Simulation summary

We ran HSE06 on AgF6ScSr (P-31c) and found that its calculated Eg (direct) is 5.25 eV and its calculated Eg^SOC is 5.16 eV.
When Bi2O6W (Aea2) is calculated with HSE06, the calculated band gap is 3.32 eV.
When Mn3O10Zn (P1) is calculated with r2SCAN+U+rVV10, the average partial charge on zinc by Bader partitioning is 1.36 e, the average partial charge on manganese by Bader partitioning is 2.00 e and the average partial charge on oxygen by Bader partitioning is -0.74 e.
We ran r²SCAN on AgGa2Mg2 (P4/mbm) and found that its C11 is 120 GPa, its C12 is 56.5 GPa, its C13 is 34.7 GPa, its C33 is 100 GPa, its C44 is 17.9 GPa and its C66 is 35.8 GPa.
We ran r2SCAN+rVV10 on AgNpS4Sb (Imma) and found that its conduction-band effective mass is 12.00 m0.
When CoPt9Sn2 (P4/mmm) is calculated with r²SCAN, the Co-site Vzz is -3.53 ×10²¹ V/m², the asymmetry parameter η of the Co EFG tensor is 0.00, the absolute value of eQV_zz/h at the cobalt nucleus is 35.8 MHz, the highest Co NQR frequency is 7.67 MHz, the Sn-site Vzz is 1.36 ×10²¹ V/m² and the asymmetry parameter η of the Sn EFG tensor is 0.00.
We ran r²SCAN on Hf3MnRh2 (P4/mmm) and found that its Hf–Mn nearest-neighbor distance is 2.74 Å and its Hf–Rh nearest-neighbor distance is 2.77 Å.
We ran r2SCAN shifted to the HSE06 gap on LiO5PaTi (C2/c) and found that its lowest photon energy with direct absorption coefficient α_dir ≥ 1 μm⁻¹ is 5.41 eV, its calculated E_onset − Eg is 0.33 eV, its lowest photon energy with direct absorption coefficient α_dir ≥ 10 μm⁻¹ is 5.71 eV, its direct contribution to the absorption coefficient at 589 nm is 0.00 per μm and its ideal solar cell efficiency for a 0.5 μm thick absorber with direct absorption only is 0.0 %.